First-principles data

| Crystal | Space group | experiment | Method | Density [g/cm³] | Cohesive energy [eV/atom] |
|---|---|---|---|---|---|
| zinc-blende GaN | F-43m | density = 6.095 g/cm³ (zincblende); GaN (wurtzite, P63mc): cohesive energy = 4.53 eV per atom | r2SCAN meta-GGA | 6.11 | 4.46 |